Calculated properties

PBE run on Sn6Ge3PbSi2 (space group C2, No. 5) finished: DOS near EF (about ±0.4 eV) = 0.098 states/eV per atom, enthalpy of mixing ΔH_mix from the P-4m2 end members Sn2GeSi and Sn2GePb = 6.528 meV/atom